First-principles data

methylated amorphous SiO2 (a model of SiOCH), with 2.8 Si-CH3 and 1.4 OH per nm², inhibitor layer of HCOOH (bound by HCOOH + OH* → CHO2* + H2O), 1.45 nm² cell by HSE06-D3(BJ)//r2SCAN+rVV10 (remark: r2SCAN+rVV10 missed its lab check on layers' densities and losses; another form might fill its gaps; one patch of a glass that a learned potential made; the full layer is unfavourable at 200 °C and 100 Pa; the slab may have a lower form) => areal density at saturation (limit: no sites left, or further molecules bound more than 0.5 eV less strongly than the first) 1.4 molecules per nm²